Simulation summary

rev-vdW-DF2//r2SCAN+rVV10 gives the etch step (*Ge)SiBr3 + Br(g) → *Ge• + SiBr4(g) (Br• breaking the last Si-Ge back bond, from the Si side) on Ge(111) with every top Ge atom bearing a single H (1.25 nm² surface cell) (remark: r2SCAN+rVV10 missed its lab check on barriers; a barrierless path may exist; its electronic state is in doubt; semilocal DFT tends to lower or remove radicals' barriers; the gas has taken charge in one state, which semilocal DFT tends to put too low) an intrinsic barrier from the adsorbed state of 0.08 eV.
r²SCAN gives the Al_Rh-H_i pair in rhodium (space group Fm-3m) (supercell with 108 lattice sites) (remark: not checked against measurements) an E_bind for the most energetically favourable geometry found (positive if bound) of 0.051 eV.